Simulation summary

With ωB97X-D3(BJ), we obtain for the vapor-phase oxidative addition (OA) step Co(CH$_2$CHCH$_2$)(CO)$_2$ + CH$_3$CH$_2$I → Co(CH$_2$CHCH$_2$)(C$_2$H$_5$)I(CO)$_2$ an activation entropy at 298 K and 1 bar (from separated reactants, singlet path) of -184.9 J/(mol K) and a zero-point contribution to the activation enthalpy (from separated reactants, singlet path) of 2.1 kJ/mol.
With ωB97X-D3(BJ), we obtain for the homogeneous gas reaction Hf(CH$_3$O)$_4$ + O → Hf(CH$_3$O)$_3$(HCHO) + OH (abstraction by O) an activation entropy at 298 K and 1 bar (from separated reactants, triplet path) of -108.6 J/(mol K) and a zero-point contribution to the activation enthalpy (from separated reactants, triplet path) of -4.7 kJ/mol.
Calculations on the gas-phase formation of TaH$_4$(CH$_3$O) and AlH$_2$(CH$_3$O) from TaH$_3$(CH$_3$O)$_2$ and AlH$_3$ via ligand exchange with ωB97X-D3(BJ) yield an activation entropy at 298 K and 1 bar (from separated reactants, singlet path) of -171.3 J/(mol K) and a zero-point contribution to the activation enthalpy (from separated reactants, singlet path) of 15.5 kJ/mol.
With ωB97X-D3(BJ), we obtain for the gas-phase protolysis Mo(N(CH3)2)4 + CH3CH(CH3)OH → Mo(CH3CH(CH3)O)(N(CH3)2)3 + HN(CH3)2 an activation entropy at 298 K and 1 bar (from separated reactants, singlet path) of -196.3 J/(mol K) and a zero-point contribution to the activation enthalpy (from separated reactants, singlet path) of -0.5 kJ/mol.
With ωB97X-D3(BJ), we obtain for SiH$_2$I$_2$ + (CH$_3$)$_3$CNH$_2$ → SiH$_2$INHC(CH$_3$)$_3$ + HI (gas-phase protonolysis) an activation entropy at 298 K and 1 bar (from separated reactants, singlet path) of -178.1 J/(mol K) and a zero-point contribution to the activation enthalpy (from separated reactants, singlet path) of -8.9 kJ/mol.
With ωB97X-D3(BJ), we obtain for the gas-phase silylation Ir(acac)3 + SiH4 → Ir(SiH3)(acac)2 + Hacac (Hacac: acetylacetone (enol), acac: acetylacetonate) an activation entropy at 298 K and 1 bar (from separated reactants, singlet path) of -132.3 J/(mol K) and a zero-point contribution to the activation enthalpy (from separated reactants, singlet path) of -1.5 kJ/mol.
With ωB97X-D3(BJ), we obtain for the gas-phase protolysis TaHI4 + H2 → TaH2I3 + HI an activation entropy at 298 K and 1 bar (from separated reactants, singlet path) of -104.1 J/(mol K) and a zero-point contribution to the activation enthalpy (from separated reactants, singlet path) of 6.0 kJ/mol.
Calculations on the gas-phase abstraction Sb(N(CH$_3$)$_2$)3 + CH$_3$ → Sb(CH$_3$NCH$_2$)(N(CH$_3$)$_2$)2 + CH$_4$ with ωB97X-D3(BJ) yield an activation entropy at 298 K and 1 bar (from separated reactants, doublet path) of -129.6 J/(mol K) and a zero-point contribution to the activation enthalpy (from separated reactants, doublet path) of -2.7 kJ/mol.
With ωB97X-D3(BJ), we obtain for the gas-phase protolysis SnH3(CH3) + H2 → SnH4 + CH4 an activation entropy at 298 K and 1 bar (from separated reactants, singlet path) of -110.6 J/(mol K) and a zero-point contribution to the activation enthalpy (from separated reactants, singlet path) of 5.7 kJ/mol.
Calculations on the gas-phase ligand exchange Rh(CH2CHCH2)3 + Zn(C2H5)2 → Rh(CH2CHCH2)2(C2H5) + Zn(CH2CHCH2)(C2H5) with ωB97X-D3(BJ) yield an activation entropy at 298 K and 1 bar (from separated reactants, singlet path) of -204.4 J/(mol K) and a zero-point contribution to the activation enthalpy (from separated reactants, singlet path) of 6.2 kJ/mol.
With ωB97X-D3(BJ), we obtain for the gas-phase protolysis SiH3N(CH3)2 + HN(CH3)2 → SiH2(N(CH3)2)2 + H2 an activation entropy at 298 K and 1 bar (from separated reactants, singlet path) of -177.7 J/(mol K) and a zero-point contribution to the activation enthalpy (from separated reactants, singlet path) of -5.7 kJ/mol.
Calculations on the gas-phase formation of Re(C$_2$H$_5$)F$_5$ and Zn(C$_2$H$_5$)F from ReF$_6$ and Zn(C$_2$H$_5$)$_2$ via ligand exchange with ωB97X-D3(BJ) yield an activation entropy at 298 K and 1 bar (from separated reactants, doublet path) of -183.8 J/(mol K) and a zero-point contribution to the activation enthalpy (from separated reactants, doublet path) of 7.2 kJ/mol.
With ωB97X-D3(BJ), we obtain for the gas-phase protolysis Ir(EtCp)(CO)2 + HCOOH → Ir(HCOO)(CO)2 + EtCpH (EtCpH: 1-ethylcyclopentadiene) an activation entropy at 298 K and 1 bar (from separated reactants, singlet path) of -178.0 J/(mol K) and a zero-point contribution to the activation enthalpy (from separated reactants, singlet path) of -11.3 kJ/mol.
Calculations on Ru(NH$_2$)F$_4$ + NH$_3$ → Ru(NH$_2$)$_2$F$_3$ + HF (gas-phase protonolysis) with ωB97X-D3(BJ) yield an activation entropy at 298 K and 1 bar (from separated reactants, doublet path) of -159.7 J/(mol K) and a zero-point contribution to the activation enthalpy (from separated reactants, doublet path) of 1.1 kJ/mol.
With ωB97X-D3(BJ), we obtain for the gas-phase abstraction Ru(EtCp)2 + F → Ru(cyclo[C(CHCH3)CHCHCHCH])(EtCp) + HF an activation entropy at 298 K and 1 bar (from separated reactants, doublet path) of -118.5 J/(mol K) and a zero-point contribution to the activation enthalpy (from separated reactants, doublet path) of -12.8 kJ/mol.
With ωB97X-D3(BJ), we obtain for gas-phase CH₃OH activation by RhCl(PF₃) through oxidative addition to yield RhH(CH₃O)Cl(PF₃) an activation entropy at 298 K and 1 bar (from separated reactants, singlet path) of -174.1 J/(mol K) and a zero-point contribution to the activation enthalpy (from separated reactants, singlet path) of -7.1 kJ/mol.